{"formula": "Rh2WGa", "sg": "P4/mmm", "xc": "DFT (r2SCAN)", "mean Bader charge (Rh) [e]": -0.69, "mean Bader charge (W) [e]": 0.80, "mean Bader charge (Ga) [e]": 0.58}
{"formula": "Ta3CoAl2N", "sg": "Fd-3m", "xc": "DFT (r2SCAN)", "mean Bader charge (Ta) [e]": 0.81, "mean Bader charge (Co) [e]": -2.64, "mean Bader charge (Al) [e]": 1.04, "mean Bader charge (N) [e]": -1.87}
{"formula": "orthorhombic ZnCu2Ba", "sg": "Pmmn, #59", "xc": "DFT (r2SCAN)", "mean Bader charge (Ba) [e]": 1.13, "mean Bader charge (Cu) [e]": -0.47, "mean Bader charge (Zn) [e]": -0.19}
{"formula": "tetragonal VCs3Br7", "sg": "P4/mbm, #127", "xc": "r2SCAN+U+rVV10", "mean Bader charge (Cs) [e]": 0.86, "mean Bader charge (V) [e]": 1.76, "mean Bader charge (Br) [e]": -0.62}